DFT results

crystal	space group	system	theory	remark	result
Sn5PbSe2S4	C2	-	DFT (LDA)	doubtful: it includes the strain energy of another functional's geometry	formation energy per atom -0.50 eV/atom
MgSbSe2Br	-	thin (110)-oriented layer, about 11 Å thick (on the ordered crystal's own axes), with Cl for the outermost Br	HISS+SOC	-	calculated VBM–CBM gap 2.46 eV
ZnCaP	C2/m	(110) surface plane, 3.7 Å film	HSEsol	-	electron affinity (EA) 3.15 eV
Sn3TaS8	P2/m	neutral S-site vacancy (V_S) (site 2 of 4), 24-atom cell	r2SCAN+D3(BJ)	-	near-Fermi-level density of states (DOS, window half-width ≈ 0.4 eV) 0.178 states/eV per atom
Bi2ZnCaBa	Cmc2_1	(100) surface plane, 4.8 Å film	DFT-r2SCAN	-	ionization energy 3.39 eV
GaPtS	P2_1	(001) surface plane, 8.4 Å film	DFT (LDA)	doubtful: it includes the strain energy of another functional's geometry	surface energy 0.84 J/m²
PtNi5Fe	Imm2	-	SevenNet-0 (machine-learned potential)	-	incompressibility 235 GPa
CdBeO2	I-42d	(110) surface plane, 6.5 Å film	DFT-HSE06	-	surface energy 0.90 J/m²
AlRu4Nb3	P4/mmm	(110) surface plane, 4.3 Å film	HISS	-	near-Fermi-level density of states (DOS, window half-width ≈ 0.2 eV) 0.653 states/eV per atom
BaPbAl4S8	P422	-	mBEEF	doubtful: it includes the strain energy of another functional's geometry	formation energy per atom -1.41 eV/atom
Ta2VPd9	P4/mmm	-	DFT-PBEsol	not the ground state	near-Fermi-level density of states (DOS, window half-width ≈ 0.4 eV) 0.882 states/eV per atom; spin polarization near the Fermi level 49.98 %; maximum site-projected spin moment 2.244 μ_B
Al4Cu15Ag	P4/mmm	-	DFT-r2SCAN	-	lattice parameter along the a axis 3.647 Å; unit-cell parameter c 18.43 Å
gamma-Rh2SrAs2	-	(100) surface plane, 8.1 Å film	DFT-r2SCAN	-	mean nearest-neighbour distance 2.567 Å; extent of the slab's atomic coordinates along the surface normal 6.639 Å; minimum nearest-neighbour distance 2.358 Å
MoS2Cl3	P2_1/c	neutral Cl-site vacancy (V_Cl) (site 2 of 3), 24-atom cell	CAM-B3LYP	-	calculated maximum gap around the Fermi energy 4.829 eV; calculated E_gap (HOMO-LUMO) 4.829 eV; net μ_spin per cell 1 μ_B; maximum site-projected spin moment 0.979 μ_B
Cu3TiS4	I-42m	neutral S on the Ti site (S_Ti), 32-atom cell	HSEsol	-	near-Fermi-level density of states (DOS, window half-width ≈ 0.4 eV) 0.452 states/eV per atom
Ga6HgCd2Hf3	C2/m	-	DFT-r2SCAN	-	calculated VBM–CBM gap 0.00 eV